## C4H15N5O5S (P-1)
r2SCAN+rVV10 results
electrons per atom (filled shells, C 2p): 2.5
band centre from the valence band top (filled shells, C 2p): -5.25 eV
electrons per atom (filled shells, H 1s): 0.5
band centre from the valence band top (filled shells, H 1s): -6.10 eV
electrons per atom (filled shells, O 2p): 4.9
band centre from the valence band top (filled shells, O 2p): -2.59 eV

## Rb2TcI2Cl4 (I4/mmm, #139)
r2SCAN+rVV10 results
electrons per atom (filled shells, Cl 3p): 5.5
band centre from the valence band top (filled shells, Cl 3p): -2.47 eV

## KTlHgF6 (P312, #149)
DFT-r2SCAN results
electron mass (in the ab plane): 0.63 m_e
electron mass (along c): 0.94 m_e

## Mg4InSn5 (P4/mmm, #123)
DFT-r2SCAN results
formation energy: 0.0 eV/atom